First-principles data

[DFT (r2SCAN)] Bi2 Hf1 Ni4 Sb2 Zr2 (space group I-42m): Hf–Ni nearest-neighbor distance = 2.54 Å, Ni–Bi nearest-neighbor distance = 2.63 Å, Ni–Sb nearest-neighbor distance = 2.64 Å, Zr–Ni nearest-neighbor distance = 2.64 Å
[r²SCAN+rVV10] Bi2 Ca1 In2 (space group Cmcm): shortest Bi–Bi distance = 3.23 Å, shortest In–In distance = 3.23 Å, In–Bi nearest-neighbor distance = 3.25 Å, Ca–Bi nearest-neighbor distance = 3.30 Å
[DFT (r2SCAN)] Au4 Pt2 Sr1 (space group I4/mmm): shortest Pt–Pt distance = 2.74 Å, shortest Au–Au distance = 2.78 Å, Sr–Au nearest-neighbor distance = 2.98 Å
[r²SCAN+U] MnCr3(PO4)4 (space group Pm): P–O nearest-neighbor distance = 1.51 Å, Mn–O nearest-neighbor distance = 1.85 Å, Cr–O nearest-neighbor distance = 1.91 Å
[DFT (r2SCAN)] Ag1 Cr1 Se2 (space group P-3m1): Cr–Se nearest-neighbor distance = 2.57 Å, Ag–Se nearest-neighbor distance = 2.87 Å
[DFT (r2SCAN)] Ba3 Ca1 N6 Re2 (space group P-3m1): Re–N nearest-neighbor distance = 1.78 Å, Ca–N nearest-neighbor distance = 2.45 Å, Ba–N nearest-neighbor distance = 2.78 Å
[DFT (r2SCAN)] VNi7 (space group Fm-3m): shortest Ni–Ni distance = 2.47 Å, V–Ni nearest-neighbor distance = 2.47 Å
[DFT (r2SCAN)] Ga1 H1 S2 (space group Pna2_1): H–S nearest-neighbor distance = 1.36 Å, Ga–S nearest-neighbor distance = 2.22 Å
[DFT (r2SCAN)] CaSn(OH)2Br2 (space group P3m1): O–H nearest-neighbor distance = 0.97 Å, Ca–O nearest-neighbor distance = 2.38 Å, Sn–O nearest-neighbor distance = 2.42 Å, H–Br nearest-neighbor distance = 2.81 Å
[DFT (r2SCAN)] Ba4 Ir3 O12 Y1 (space group C2/m): Ir–O nearest-neighbor distance = 1.92 Å, Y–O nearest-neighbor distance = 2.20 Å, Ba–O nearest-neighbor distance = 2.83 Å
[DFT (r2SCAN)] Mo1 Pd8 (space group I4/mmm): shortest Pd–Pd distance = 2.68 Å, Mo–Pd nearest-neighbor distance = 2.71 Å
[DFT (r2SCAN)] MgCr2B6 (space group Immm): shortest B–B distance = 1.72 Å, Cr–B nearest-neighbor distance = 2.10 Å, Mg–B nearest-neighbor distance = 2.79 Å
[DFT (r2SCAN)] Ti2MnNiPd2Al2 (space group P-4m2): Ni–Al nearest-neighbor distance = 2.61 Å, Pd–Al nearest-neighbor distance = 2.61 Å, Ti–Mn nearest-neighbor distance = 2.61 Å, Ti–Pd nearest-neighbor distance = 2.61 Å
[DFT (r2SCAN)] La1 S4 Th3 (space group Cmmm): Th–S nearest-neighbor distance = 2.86 Å, La–S nearest-neighbor distance = 2.90 Å
[DFT (r2SCAN)] Al2 Mg2 Zn3 (space group C2/m): Mg–Zn nearest-neighbor distance = 2.78 Å, Zn–Al nearest-neighbor distance = 2.78 Å
[r²SCAN+rVV10] Br5 Hg1 K1 Sn1 (space group C2/c): Hg–Br nearest-neighbor distance = 2.62 Å, Sn–Br nearest-neighbor distance = 2.87 Å, K–Br nearest-neighbor distance = 3.25 Å